Relaxed structures from a DFT study of these cases, among others:
- the reaction 1/2 O2(g) → O(surface) on monolayer MoS2, after adsorbing 0.7 O per nm²
- the reaction O(g) → O(surface) on monolayer MoS2, after adsorbing 0.7 O per nm²
- the reaction H2O(g) → O(surface) + H2(g) on monolayer MoS2, after adsorbing 0.7 O per nm²
- the removal of one surface atom as SO(g) on monolayer MoS2, after adsorbing 0.7 O per nm²
- the removal of one surface atom as S(g) on monolayer MoS2
- the reaction 1/2 O2(g) → O(surface) on monolayer MoS2, after adsorbing 2.9 O per nm²
- the reaction O(g) → O(surface) on monolayer MoS2, after adsorbing 2.9 O per nm²
- the reaction H2O(g) → O(surface) + H2(g) on monolayer MoS2, after adsorbing 2.9 O per nm²

They can include metastable forms and reference structures, such as a clean host or a free molecule. Learned potentials proposed many of the starting structures, and made any amorphous part.

The surface at one coverage (16 Mo, 1 O and 32 S atoms), relaxed in r2SCAN+rVV10 with the first 16 atoms held:
49
Lattice="12.6927 0 0 -6.3464 10.9922 0 0 0 23" pbc="T T F"
S 1.587 0.916 2
S 4.761 0.918 2.008
S 7.933 0.918 2.01
S 11.105 0.917 2.008
S -0.001 3.667 2.007
S 3.173 3.667 2.008
S 6.347 3.666 2.01
S 9.519 3.666 2.01
S -1.586 6.415 2.01
S 1.587 6.414 2.009
S 4.76 6.414 2.01
S 7.933 6.414 2.01
S -3.172 9.161 2.008
S 0.001 9.162 2.009
S 3.172 9.161 2.009
S 6.346 9.16 2.008
Mo 0.003 1.834 3.562
Mo 3.172 1.808 3.554
Mo 6.345 1.835 3.567
Mo 9.52 1.835 3.565
Mo -1.586 4.579 3.565
Mo 1.565 4.594 3.558
Mo 4.782 4.594 3.559
Mo 7.932 4.579 3.567
Mo -3.173 7.33 3.565
Mo 0.003 7.331 3.566
Mo 3.173 7.328 3.567
Mo 6.343 7.331 3.566
Mo -4.762 10.08 3.562
Mo -1.584 10.08 3.565
Mo 1.586 10.078 3.565
Mo 4.76 10.077 3.564
S 3.172 3.664 5.032
S 1.586 0.917 5.122
S 4.758 0.918 5.124
S 7.933 0.918 5.12
S 11.108 0.918 5.118
S 0 3.664 5.124
S 6.346 3.666 5.127
S 9.52 3.665 5.122
S -1.587 6.414 5.12
S 1.586 6.413 5.126
S 4.76 6.414 5.127
S 7.934 6.415 5.12
S -3.174 9.163 5.118
S 0 9.163 5.121
S 3.174 9.162 5.12
S 6.346 9.163 5.12
O 3.172 3.662 6.504

A gas (1 O and 1 S atoms, net moment 2 μB), relaxed in r2SCAN+rVV10:
2
pbc="F F F"
S 0.044 0.027 -0.74
O -0.044 -0.027 0.74

The surface at one coverage (16 Mo, 4 O and 32 S atoms), relaxed in r2SCAN+rVV10 with the first 16 atoms held:
52
Lattice="12.6927 0 0 -6.3464 10.9922 0 0 0 23" pbc="T T F"
S 1.587 0.916 2
S 4.761 0.918 2.008
S 7.933 0.918 2.01
S 11.105 0.917 2.008
S -0.001 3.667 2.007
S 3.173 3.667 2.008
S 6.347 3.666 2.01
S 9.519 3.666 2.01
S -1.586 6.415 2.01
S 1.587 6.414 2.009
S 4.76 6.414 2.01
S 7.933 6.414 2.01
S -3.172 9.161 2.008
S 0.001 9.162 2.009
S 3.172 9.161 2.009
S 6.346 9.16 2.008
Mo 0.024 1.822 3.555
Mo 3.171 1.83 3.57
Mo 6.344 1.806 3.56
Mo 9.497 1.85 3.563
Mo -1.608 4.592 3.562
Mo 1.608 4.594 3.556
Mo 4.737 4.592 3.559
Mo 7.957 4.595 3.563
Mo -3.174 7.305 3.561
Mo -0.001 7.329 3.569
Mo 3.171 7.334 3.568
Mo 6.351 7.331 3.571
Mo 4.757 10.049 3.557
Mo -4.782 10.095 3.559
Mo -1.566 10.094 3.559
Mo 1.59 10.078 3.57
S 11.1 0.907 5.038
S 0.009 3.675 5.041
S 6.344 3.665 5.037
S -3.174 9.165 5.035
S 1.586 0.918 5.139
S 4.759 0.917 5.134
S 7.932 0.918 5.133
S 3.173 3.665 5.131
S 9.521 3.666 5.142
S -1.587 6.415 5.134
S 1.586 6.414 5.127
S 4.76 6.414 5.127
S 7.934 6.415 5.136
S 0 9.162 5.127
S 3.174 9.161 5.131
S 6.346 9.162 5.132
O 11.096 0.879 6.506
O 0.033 3.691 6.509
O 6.345 3.664 6.507
O -3.173 9.165 6.505

The surface at one coverage (16 Mo, 8 O and 32 S atoms), relaxed in r2SCAN+rVV10 with the first 16 atoms held:
56
Lattice="12.6927 0 0 -6.3464 10.9922 0 0 0 23" pbc="T T F"
S 1.587 0.916 2
S 4.761 0.918 2.008
S 7.933 0.918 2.01
S 11.105 0.917 2.008
S -0.001 3.667 2.007
S 3.173 3.667 2.008
S 6.347 3.666 2.01
S 9.519 3.666 2.01
S -1.586 6.415 2.01
S 1.587 6.414 2.009
S 4.76 6.414 2.01
S 7.933 6.414 2.01
S -3.172 9.161 2.008
S 0.001 9.162 2.009
S 3.172 9.161 2.009
S 6.346 9.16 2.008
Mo -1.635 4.641 3.549
S 0.641 7.738 3.483
Mo -4.763 10.078 3.549
Mo 3.173 1.84 3.557
Mo 6.348 1.839 3.57
Mo 9.522 1.832 3.565
Mo 0 1.851 3.559
Mo 1.649 4.614 3.556
Mo 4.766 4.583 3.566
Mo 7.923 4.577 3.557
Mo -3.159 7.274 3.555
Mo 3.191 7.266 3.572
Mo 6.34 7.329 3.566
Mo -1.621 10.125 3.575
Mo 1.59 10.12 3.588
Mo 4.763 10.08 3.57
O 1.813 6.239 4.655
O -1.8 6.304 4.827
S 1.584 0.925 5.112
S 7.94 0.941 5.138
S 11.117 0.927 5.124
S 4.743 0.951 5.133
S 0.015 3.745 5.084
S 3.181 3.67 5.128
S 6.348 3.669 5.129
S 9.513 3.668 5.103
S 4.76 6.402 5.142
S 7.923 6.404 5.109
S 3.174 9.13 5.146
S -3.184 9.156 5.072
S 6.351 9.167 5.121
S -0.078 9.268 5.151
O 0.372 6.377 6.684
Mo -1.314 6.337 6.845
O -2.99 7.485 7.164
O -1.711 4.819 7.454
O -2.183 9.705 7.842
S -2.429 8.377 8.331
O -1.075 7.593 8.402
O -3.202 8.213 9.511

The surface at one coverage (16 Mo, 12 O and 32 S atoms, net moment 2 μB), relaxed in r2SCAN+rVV10 with the first 16 atoms held:
60
Lattice="12.6927 0 0 -6.3464 10.9922 0 0 0 23" pbc="T T F"
S 1.587 0.916 2
S 4.761 0.918 2.008
S 7.933 0.918 2.01
S 11.105 0.917 2.008
S -0.001 3.667 2.007
S 3.173 3.667 2.008
S 6.347 3.666 2.01
S 9.519 3.666 2.01
S -1.586 6.415 2.01
S 1.587 6.414 2.009
S 4.76 6.414 2.01
S 7.933 6.414 2.01
S -3.172 9.161 2.008
S 0.001 9.162 2.009
S 3.172 9.161 2.009
S 6.346 9.16 2.008
Mo 3.162 1.825 3.547
Mo 1.649 4.639 3.539
Mo 3.172 7.292 3.543
Mo -1.496 10.095 3.544
Mo 6.344 1.848 3.564
Mo 9.528 1.831 3.562
Mo 0.001 1.853 3.567
Mo 4.769 4.573 3.563
Mo 7.92 4.575 3.564
Mo -1.659 4.677 3.563
Mo -3.14 7.229 3.561
Mo 6.345 7.338 3.56
Mo -4.753 10.075 3.558
Mo 1.54 10.085 3.567
Mo 4.755 10.076 3.565
O -1.88 6.268 4.718
O 1.808 6.3 4.759
O -0.004 9.389 4.801
S 1.584 0.919 5.123
S 4.749 0.936 5.103
S 7.933 0.932 5.117
S 11.114 0.927 5.126
S 3.189 3.64 5.095
S 6.347 3.668 5.138
S 9.511 3.667 5.113
S -0.005 3.775 5.092
S 4.768 6.408 5.115
S 7.921 6.408 5.11
S -3.122 9.117 5.069
S 3.141 9.132 5.092
S 6.354 9.165 5.124
S 1.786 6.493 6.546
O 0.25 6.414 6.606
S -0.094 9.742 6.699
O 2.337 5.289 7.116
O -1.189 8.746 7.056
O 1.185 9.307 7.203
O 8.367 4.899 7.602
Mo -1.16 6.89 7.948
O -1.883 5.044 7.988
O -3.12 6.975 8.229
S 9.352 5.423 8.495
O -0.376 7.16 9.373
O 9.225 5.17 9.886

The surface at one coverage (16 Mo, 16 O and 32 S atoms, net moment 2 μB), relaxed in r2SCAN+rVV10 with the first 16 atoms held:
64
Lattice="12.6927 0 0 -6.3464 10.9922 0 0 0 23" pbc="T T F"
S 1.587 0.916 2
S 4.761 0.918 2.008
S 7.933 0.918 2.01
S 11.105 0.917 2.008
S -0.001 3.667 2.007
S 3.173 3.667 2.008
S 6.347 3.666 2.01
S 9.519 3.666 2.01
S -1.586 6.415 2.01
S 1.587 6.414 2.009
S 4.76 6.414 2.01
S 7.933 6.414 2.01
S -3.172 9.161 2.008
S 0.001 9.162 2.009
S 3.172 9.161 2.009
S 6.346 9.16 2.008
Mo 3.156 1.819 3.534
Mo 1.655 4.638 3.548
Mo 3.18 7.286 3.549
Mo -1.527 10.102 3.546
Mo 0 1.84 3.566
Mo 6.345 1.846 3.562
Mo 9.526 1.822 3.567
Mo 4.777 4.576 3.564
Mo 7.915 4.576 3.561
Mo -1.66 4.673 3.569
Mo -3.138 7.239 3.569
Mo 6.346 7.392 3.553
Mo -4.804 10.047 3.554
Mo 4.805 10.049 3.556
Mo 1.557 10.09 3.569
O -1.862 6.266 4.74
O 6.349 9.163 4.651
O 1.841 6.276 4.769
O -0.03 9.399 4.901
S 1.568 0.887 5.124
S 4.729 0.95 5.073
S 7.934 0.925 5.119
S 11.131 0.891 5.129
S 3.198 3.622 5.085
S 6.347 3.666 5.141
S 9.498 3.662 5.114
S -0.002 3.755 5.089
S 4.795 6.437 5.119
S 7.91 6.438 5.102
S -3.17 9.134 5.078
S 3.193 9.136 5.085
S -0.096 9.351 6.567
S 1.923 6.359 6.67
O 0.414 6.167 6.769
O -1.132 8.3 6.755
O 1.207 8.939 6.983
O -0.556 10.613 7.048
O 2.56 5.166 7.165
S 6.708 8.753 7.44
O -1.829 4.786 7.463
O 6.558 10.196 7.525
Mo -1.363 6.396 7.638
O -3.214 7.145 7.78
O 7.383 5.963 8.122
S 8.325 6.838 8.741
O 7.628 8.336 8.758
O -0.867 6.532 9.224
O 8.773 6.639 10.067

The surface at one coverage (16 Mo, 16 O and 32 S atoms, net moment 2 μB), relaxed in r2SCAN+rVV10 with the first 16 atoms held:
64
Lattice="12.6927 0 0 -6.3464 10.9922 0 0 0 23" pbc="T T F"
S 1.587 0.916 2
S 4.761 0.918 2.008
S 7.933 0.918 2.01
S 11.105 0.917 2.008
S -0.001 3.667 2.007
S 3.173 3.667 2.008
S 6.347 3.666 2.01
S 9.519 3.666 2.01
S -1.586 6.415 2.01
S 1.587 6.414 2.009
S 4.76 6.414 2.01
S 7.933 6.414 2.01
S -3.172 9.161 2.008
S 0.001 9.162 2.009
S 3.172 9.161 2.009
S 6.346 9.16 2.008
Mo 1.638 4.629 3.539
Mo -1.476 10.097 3.548
Mo -0.001 1.831 3.563
Mo 3.158 1.819 3.55
Mo 9.529 1.823 3.562
Mo 6.346 1.854 3.561
Mo 4.768 4.583 3.563
Mo 7.912 4.58 3.563
Mo -1.666 4.674 3.567
Mo -3.141 7.238 3.567
Mo 3.176 7.312 3.565
Mo 6.343 7.393 3.562
Mo -4.791 10.044 3.557
Mo 1.527 10.094 3.569
Mo 4.803 10.056 3.553
O -1.874 6.264 4.734
O 6.355 9.17 4.652
O -0.003 9.44 4.732
O 1.764 6.311 4.877
S 1.567 0.876 5.128
S 4.755 0.944 5.101
S 7.933 0.936 5.119
S 11.129 0.888 5.128
S 3.179 3.638 5.082
S -0.011 3.726 5.069
S 6.34 3.673 5.138
S 9.495 3.657 5.108
S 4.779 6.442 5.116
S 7.906 6.438 5.123
S -3.116 9.11 5.089
S 3.181 9.172 5.086
S 1.655 6.356 6.517
O 0.195 5.972 6.651
O 1.891 7.702 6.904
S -0.432 9.746 6.957
O 2.473 5.328 7.067
O -0.799 8.337 7.193
S 6.809 8.974 7.425
O -2.11 4.839 7.507
O 5.481 8.378 7.452
O 0.787 10.161 7.582
Mo -1.418 6.35 7.761
O -3.121 7.332 8.005
O -3.182 9.753 8.284
O 7.561 8.363 8.824
S -3.528 8.515 8.915
O -0.81 6.303 9.31
O -3.189 8.258 10.264
